DFT results

Compound & Symmetry & Theory & Result \\
\hline
CeTc$_4$P$_2$ & Cmmm, no. 65 & PBE & crystallographic density D$_x$ 8.85 g cm⁻³; E$_{hull}$ (compound itself excluded from the hull) -70 meV per atom; cohesive energy per atom 6.30 eV/atom; density of states at the Fermi energy 0.76 per eV per atom \\
BeSiN$_2$ & Cm, no. 8 & HSE06 & computed smallest valence-to-conduction band separation at the same k-point 5.59 eV \\
CuNi$_3$O$_4$ & C2/m, no. 12 & r2SCAN & crystallographic density D$_x$ 6.83 g cm⁻³; E$_{hull}$ (compound itself excluded from the hull) 18 meV per atom; cohesive energy per atom 4.70 eV/atom \\
FeAsO4 & P-421m & r2SCAN+U & bulk modulus 217 GPa \\